DFT results

At the r2SCAN+rVV10 level, a Co dopant on a Fe site in Fe<sub>2</sub>MgBa<sub>3</sub>O<sub>9</sub> (P-3m1, #164) (1-in-6 replacement) shows a calculated largest spacing between adjacent energy levels near the Fermi level of 0.591 eV and a calculated E<sub>gap</sub> (HOMO-LUMO) of 0.000 eV. According to r2SCAN+SOC, a neutral La-site vacancy (site 1 of 4) in Y<sub>2</sub>La<sub>9</sub>Ca (P4/mmm, #123) (24-atom supercell, referenced to the pure elements) (remark: doubtful: it includes the strain energy of another functional's geometry) has a ΔE<sub>f</sub> of 1.31 eV. According to DFT-r2SCAN, a Rh dopant on an Al site in γ′-AlNi<sub>3</sub> (1-in-8 replacement) has a lattice constant a of 3.536 angstrom, an avg. dopant–NN distance (12 neighbors) of 2.507 angstrom and a per-atom volume change ΔV/V<sub>0</sub> of 0.809 %. According to r2SCAN+rVV10, a C dopant on a Se site (next to 1 Ti and 2 Zr) in ordered Zr<sub>0.5</sub>Ti<sub>0.5</sub>Se<sub>2</sub> (P2/m, #10) (1-in-16 replacement) has a lattice constant a of 6.010 angstrom, a b-axis length of 3.653 angstrom, a lattice parameter c of 6.322 angstrom, an avg. dopant–NN distance (3 neighbors) of 2.045 angstrom and a per-atom volume change ΔV/V<sub>0</sub> of -2.964 %.